First-principles data

- CaLaGe2 (Amm2, #38): r²SCAN imaginary part of the interband dielectric function averaged over 800–2500 nm 19.1, spectrally averaged (700–1350 nm) volume-normalised absorption of a small nanosphere in water 7.24 μm² per μm³, spectrally averaged (400–700 nm) volume-normalised absorption of a small nanosphere in water 11.0 μm² per μm³
- Zn2CoTa2O8 (C2/c, #15): Boltzmann equation in r²SCAN fractional contribution of intermode tunnelling to κph at T = 300 K from the phonon Boltzmann equation in r2SCAN 12.66 %, mean relative phonon linewidth at 300 K (r2SCAN) 2.5 %
- ordered Mg0.25Hg0.5Zn0.25Se (I-4, #82), temperature: 300, mass of: Hg, mass: 112.4: Boltzmann equation in r²SCAN+rVV10, with Hg's mass set to 112.4 off-diagonal share of the phonon thermal conductivity at 300 K from r2SCAN Boltzmann transport with one atomic species assigned a different mass 15.07 %, four-phonon contribution to the total scattering rate of heat-carrying phonons at 300 K with one element's mass modified (BTE, r2SCAN) 35.1 %, phonon mean free path at 50% cumulative lattice thermal conductivity at 300 K (BTE, r2SCAN, one element's mass changed) 12.4 nm, lattice thermal conductivity along the a axis at 300 K from the Boltzmann transport equation in r2SCAN with the atomic mass of one element changed 0.86 W m-1 K-1, b-axis lattice thermal conductivity at 300 K (BTE, r2SCAN) with the atomic mass of one element changed 0.86 W m-1 K-1, κph ∥ c (300 K, phonon BTE, DFT-r2SCAN, modified mass for one element) 1.01 W m-1 K-1
- La8Ge5Te (I-4, #82): r²SCAN spectral width of the hyperbolic region 0.00 eV, metric chroma (C*) 2, CIE L* 71, a* value 1, yellowness (b*) -2, lowest of the three principal plasma energies 1.41 eV
- Gd3Pt (Pnma): r²SCAN, with independent particles 193 nm k value of the film 1.54, film RI at 193 nm 1.27, thickness for OD 3 at 193 nm 72 nm
- Ca4HfN4 (P-1, #2), (111) facet: r²SCAN E_surf 1.22 J/m2
- Ag2MgSiSe4 (I-42m, #121): strained cells' stresses (r²SCAN) P-wave modulus (AMSET input) 74 GPa
- In3Te4 (C2/m): Eliashberg theory (on r²SCAN's linear response, with PBEsol's spin-orbit correction) r2SCAN λ⟨ω²⟩ with spin-orbit correction where applied 43 meV², α²F-weighted log-average phonon energy from r2SCAN, including any correction for SOC 7.2 meV